Q: What does PBEsol give for KIn₃ (#225) (remark: doubtful)?
A: The density of states within about 0.4 eV of the Fermi energy is 0.316 states/eV per atom.

Q: What does GFN1-xTB (tight binding) give for an Al_Cu center in CuTi₂S₄ (#141) (sublattice concentration 1/4)?
A: The density of states within about 0.4 eV of the Fermi energy is 1.186 states/eV per atom.

Q: What does LDA give for a Mg_Ag center in Ti₂Ag (#139) (sublattice concentration 1/9)?
A: The density of states within about 0.4 eV of the Fermi energy is 0.838 states/eV per atom.

Task: estimate the r2SCAN result for a sheet of Pb3SiC2.
Answer: density of states within about 0.4 eV of the Fermi energy 0.285 states/eV per atom

Q: What does PBEsol+D3(BJ) give for CuAl3 (P4/mmm)?
A: The density of states within about 0.4 eV of the Fermi energy is 0.340 states/eV per atom.

Task: estimate the WC result for WCrP₂ (#156).
Answer: density of states within about 0.4 eV of the Fermi energy 0.568 states/eV per atom

Task: estimate the PBE result for W₃Mo₄ (#160) (remark: doubtful).
Answer: density of states within about 0.4 eV of the Fermi energy 0.563 states/eV per atom

Task: estimate the WC result for a Zn_Al center (site 2 of 2) in NbAl (#65) (x_Zn = 5.56%).
Answer: density of states within about 0.4 eV of the Fermi energy 0.541 states/eV per atom

Q: What does PBE give for a neutral Si interstitial in BaSi2 (P6/mmm) (36-atom cell)?
A: The density of states within about 0.4 eV of the Fermi energy is 0.518 states/eV per atom.

Task: estimate the TPSS result for Ta₂Nb₂C₃N (#156).
Answer: density of states within about 0.4 eV of the Fermi energy 0.406 states/eV per atom

Task: estimate the PBEsol result for IrCo₃ (#187).
Answer: density of states within about 0.4 eV of the Fermi energy 1.166 states/eV per atom, DOS spin polarization near EF -15.91 % and max. atomic spin moment ms 1.666 Bohr magnetons

Task: estimate the PBE+rVV10L result for a neutral Mo_W center (site 1 of 2) in NbW₂MoS₈ (#156) (36 atoms per supercell) (remark: doubtful).
Answer: density of states within about 0.4 eV of the Fermi energy 0.187 states/eV per atom

Q: What does WC give for ZnNi2O4 (Fd-3m)?
A: The density of states within about 0.4 eV of the Fermi energy is 0.516 states/eV per atom, the DOS spin polarization near EF is 86.12 % and the max. atomic spin moment ms is 0.767 Bohr magnetons.

Q: What does r2SCAN give for NaAlGe (#129)?
A: The density of states within about 0.4 eV of the Fermi energy is 0.108 states/eV per atom.

Q: What does PBE give for V2TaMoSi4 (Pmm2)?
A: The density of states within about 0.4 eV of the Fermi energy is 0.606 states/eV per atom.

Task: estimate the PBEsol result for a Pt_Pd center in SrPd₂Ge₂ (#139) (sublattice concentration 1/10).
Answer: density of states within about 0.4 eV of the Fermi energy 0.540 states/eV per atom